DFT results

When WMoMg2N4 (#12) is calculated with DFT (LDA) (remark: doubtful: it includes the strain energy of another functional's geometry), the energy of mixing from MgMoN2 and MgWN2 in the P63/mmc structure is -3.410 meV/atom.